First-principles data

C5Hf5Ti in C2/m, (010) slab | r2SCAN | surface energy per unit area: 1.70 J/m2
Ti6C5 in C2/m, (10-1) surface | r2SCAN | surface energy per unit area: 2.02 J/m2